Calculated properties

Calculations on an ultrathin sheet of SbVC2 (R3m, no. 160) (2 ML) with DFT-HSE06 (remark: doubtful: the step to a band edge, which was taken from another method's bands, may not hold here) yield an ionization energy of 6.09 eV.
Calculations on cubic BAs (110) (d_slab = 15.2 Å) with HSE03 yield an ionization energy of 5.42 eV.
With DFT-HSE06, we obtain for Hg5Se4Te (100) (I-4m2, no. 119) (d_slab = 8.8 Å) an ionization energy of 5.60 eV.
With DFT-PBE, we obtain for the (100) surface of HfGeO4 (Cmmm) (9.8 Å film) an ionization energy of 7.70 eV.